Calculations on the (321) surface of Nb6SnSb (space group Pm-3) with r²SCAN yield a surface energy of 2.18 J m⁻².
With r2SCAN+rVV10, we obtain for cinnabar-type HgSe (space group P3121) a ΔH$_{f}$ of -0.25 eV/atom. Experimentally, HgSe (F-43m) has a formation enthalpy of -10.4 kcal/mol, or -0.225 eV/atom (298 K).
With r2SCAN+rVV10, we obtain for AgGaGeTe$_{4}$ (space group I$\bar{4}$, tetragonal) a volume per atom of 31.4 A^3/atom.
Calculations on ordered Rb$_{0.5}$Na$_{0.5}$Bi (space group P4/mmm, tetragonal) with r2SCAN+rVV10 yield a ΔH$_{f}$ of -0.38 eV/atom.
With HSE06, we obtain for ferroelectric LiTaO$_{3}$ a net magnetic moment μ of 0.00 μB/atom.
With G₀W₀@r2SCAN, we obtain for Ba₃LuSb₂O₉ (space group Immm) (gap: G0W0, wavelength: 311, thickness: 500) a calculated G₀W₀ quasiparticle gap to which the spectrum is aligned of 3.36 eV.
Calculations on CsBiCl$_{2}$F$_{2}$ (space group Cmcm, orthorhombic) with r2SCAN+rVV10 yield a crystallographic density D$_{x}$ of 4.78 g/cm³, an E$_{compound}$ − E$_{competing}$ phases of 122 meV atom⁻¹ and an atomisation energy per atom of 3.45 eV/atom.
With HSE06, we obtain for olivine Mg$_{2}$GeO$_{4}$ a calculated smallest direct band-gap energy E$_{g}$,dir of 5.50 eV, a crystallographic density D$_{x}$ of 4.03 g/cm³ and an E$_{compound}$ − E$_{competing}$ phases of 11 meV atom⁻¹. In the lab, it shows a density of 4.02 g/cm³ (orthorhombic). In the lab, Mg2GeO4 (spinel, Fd-3m) shows an optical gap of 5.1 eV (film, spectroscopic ellipsometry).
Calculations on Na$_{3}$Sb$_{2}$Br$_{9}$ (space group C2, monoclinic) with at 0 K, r2SCAN yield a max. clamped EO coefficient r$_{ij}$ of 40.35 pm/V, a maximum n³r (clamped) of 400.8 pm/V and a max. n³r^S/ε (ε parallel to the field) of 45.71 pm/V.
Calculations on the manganese ruthenium arsenide MnRuAs (space group P6$_{3}$/mmc, hexagonal) with r²SCAN yield a ΔH$_{f}$ of -0.17 eV/atom.
With HSE06, we obtain for Ba3Ag2Te6 (space group Imm2) a calculated smallest direct band-gap energy E$_{g}$,dir of 1.06 eV.
With r²SCAN, we obtain for PtTl$_{2}$ intermetallic (space group I4/mcm, tetragonal) a r2SCAN logarithmically averaged phonon energy ħω_log of 5.6 meV, a clean-limit London penetration depth (r2SCAN) of 53 nm, a r2SCAN superconducting coherence length in the clean limit of 255 nm, a r2SCAN superconducting gap anisotropy on the Fermi surface of 32 % and a r2SCAN product λ⟨ω²⟩ of EPC constant and mean square phonon frequency of 34 meV².
With r²SCAN, we obtain for LaBC5 (space group Amm2) a net magnetic moment μ of 0.00 μB/atom.
With r²SCAN, we obtain for TiCuAl$_{2}$ intermetallic (space group P4/mmm, tetragonal) a ρ$_{ph}$(300 K) along the best-conducting direction (r2SCAN) of 8.47 μΩ·cm, a ρ$_{max}$/ρ$_{min}$ over crystal directions in r2SCAN of 1.51, a r2SCAN electron-phonon resistivity at 77 K in the Ziman approximation of 1.15 μΩ·cm, a r2SCAN relative temperature coefficient of the electron-phonon resistivity, d(ln ρ)/dT, at room temperature of 0.394 % per K, a r2SCAN Drude scattering time τ at room temperature of 20.5 fs and an intraband plasma energy at the r2SCAN level of 4.68 eV.
With a learned potential, Reuss's bound at 300 K, on a structure that the potential relaxed and DFT didn't, we obtain for β-BaCu$_{4}$S$_{3}$ a Reuss-averaged bulk modulus B$_{R}$ at room temperature (ML potential) of 56.9 GPa.
With r2SCAN, from the optical spectrum, we obtain for the calcium magnesium boride CaMg$_{5}$B$_{4}$ (space group P$\bar{6}$m2, hexagonal) an ω$_{p}$,intra of 4.56 eV.